| crystal | symmetry | system | method | result |
|---|---|---|---|---|
| RbYS2 | P6_3/mmc | +0.75% biaxial strain in the (10-10) plane | HSE06 hybrid DFT | lowest zone-center optical phonon frequency (negative if imaginary) 43.61 cm^-1 |
| Nb8Hf | I4/mmm | - | SevenNet-0 (machine-learned potential) | lowest zone-center optical phonon frequency (negative if imaginary) 63.22 cm^-1 |
| FrYSe2 | R-3m | -1.6% uniaxial strain along [11-20] | HSE06 hybrid DFT | lowest zone-center optical phonon frequency (negative if imaginary) 46.15 cm^-1 |
| Rb2OsO2F4 | C2/m | +1.5% shear strain between [010] and [100] | r2SCAN meta-GGA | lowest zone-center optical phonon frequency (negative if imaginary) 69.54 cm^-1; mean clamped-ion dielectric constant 2.546; long-wavelength index of refraction (isotropic average) 1.595 |